Crystal	Symmetry	Case	Functional	Remark	Result
Zn3CoS4	I-42m	temperature: 300, mass of: Co, mass: 112.4	Boltzmann equation in r²SCAN, with Co's mass set to 112.4	without scattering by spins	mean lattice thermal conductivity at 300 K by the Boltzmann equation in r2SCAN, with one element's mass changed 40.21 W/(m K); lattice thermal conductivity in its best direction at 300 K by the Boltzmann equation in r2SCAN, with one element's mass changed 40.47 W/(m K); lattice thermal conductivity in its worst direction at 300 K by the Boltzmann equation in r2SCAN, with one element's mass changed 39.69 W/(m K); ratio of the best direction's lattice thermal conductivity to the worst's at 300 K by the Boltzmann equation in r2SCAN, with one element's mass changed 1.02; mean lattice thermal conductivity with one isotope of each element at 300 K by the Boltzmann equation in r2SCAN, with one element's mass changed 43.07 W/(m K); lattice thermal conductivity along a at 300 K by the Boltzmann equation in r2SCAN, with one element's mass changed 40.47 W/(m K)
MgNi3O7	#148	temperature: 300, mass of: Mg, mass: 6.0	Boltzmann equation in r²SCAN, with Mg's mass set to 6	-	mean lattice thermal conductivity at 300 K by the Boltzmann equation in r2SCAN, with one element's mass changed 49.25 W/(m K); lattice thermal conductivity in its best direction at 300 K by the Boltzmann equation in r2SCAN, with one element's mass changed 69.40 W/(m K); lattice thermal conductivity in its worst direction at 300 K by the Boltzmann equation in r2SCAN, with one element's mass changed 8.95 W/(m K); ratio of the best direction's lattice thermal conductivity to the worst's at 300 K by the Boltzmann equation in r2SCAN, with one element's mass changed 7.76; mean lattice thermal conductivity with one isotope of each element at 300 K by the Boltzmann equation in r2SCAN, with one element's mass changed 51.06 W/(m K); mean width of the phonons, as a share of their frequency, at 300 K by the Boltzmann equation in r2SCAN, with one element's mass changed 0.42 %